| Compound | Symmetry | Method | Result |
|---|---|---|---|
| CuCoO<sub>2</sub> delafossite | - | r2SCAN meta-GGA | volumetric mass density 6.56 g/cm³; energy above the convex hull of competing phases -57 meV per atom; cohesive energy per atom 4.69 eV atom⁻¹ |
| Y<sub>6</sub>Se<sub>2</sub>S<sub>3</sub> | C2/m | r2SCAN+rVV10 | volumetric mass density 5.06 g/cm³; energy above the convex hull of competing phases 15 meV per atom; cohesive energy per atom 5.70 eV atom⁻¹; D(E<sub>F</sub>) 0.41 per eV per atom |
| Mg<sub>3</sub>Ir<sub>2</sub>P<sub>2</sub> | C2/m | r2SCAN meta-GGA | volumetric mass density 7.58 g/cm³; energy above the convex hull of competing phases 226 meV per atom; cohesive energy per atom 4.21 eV atom⁻¹; D(E<sub>F</sub>) 0.41 per eV per atom |
| PbTe<sub>2</sub> | I4/mcm | r2SCAN meta-GGA | volumetric mass density 7.57 g/cm³; energy above the convex hull of competing phases 60 meV per atom; cohesive energy per atom 2.73 eV atom⁻¹; D(E<sub>F</sub>) 0.05 per eV per atom |
| UZr5C6 | C2/m | r2SCAN meta-GGA | volumetric mass density 7.87 g/cm³; energy above the convex hull of competing phases -4 meV per atom; cohesive energy per atom 7.53 eV atom⁻¹; D(E<sub>F</sub>) 0.36 per eV per atom |
| TiSn<sub>2</sub>O<sub>6</sub> | P4<sub>2</sub>/mnm | r2SCAN meta-GGA | volumetric mass density 6.10 g/cm³; energy above the convex hull of competing phases 33 meV per atom; cohesive energy per atom 5.46 eV atom⁻¹ |
| WOs<sub>3</sub> | P6<sub>3</sub>/mmc | r2SCAN meta-GGA | volumetric mass density 21.69 g/cm³; energy above the convex hull of competing phases -4 meV per atom; cohesive energy per atom 8.07 eV atom⁻¹; D(E<sub>F</sub>) 0.80 per eV per atom |
| Ir2TiAl | I4/mmm | r2SCAN meta-GGA | volumetric mass density 13.39 g/cm³; energy above the convex hull of competing phases -58 meV per atom; cohesive energy per atom 6.71 eV atom⁻¹; D(E<sub>F</sub>) 0.22 per eV per atom |
| Hg5TeSe4 | P3m1 | r2SCAN+rVV10 | volumetric mass density 7.97 g/cm³; energy above the convex hull of competing phases 34 meV per atom; cohesive energy per atom 1.90 eV atom⁻¹; D(E<sub>F</sub>) 0.03 per eV per atom |
| Ra<sub>10</sub>(PO<sub>4</sub>)<sub>6</sub>S | P-3 | r2SCAN meta-GGA | volumetric mass density 6.31 g/cm³; energy above the convex hull of competing phases 10 meV per atom; cohesive energy per atom 5.61 eV atom⁻¹ |
| CuZn<sub>3</sub>GaS<sub>5</sub> | P1 | r2SCAN meta-GGA | volumetric mass density 4.23 g/cm³; energy above the convex hull of competing phases 12 meV per atom; cohesive energy per atom 3.44 eV atom⁻¹ |
| TlIBr<sub>2</sub> | R-3m | r2SCAN+rVV10 | volumetric mass density 4.59 g/cm³; energy above the convex hull of competing phases 111 meV per atom; cohesive energy per atom 2.12 eV atom⁻¹ |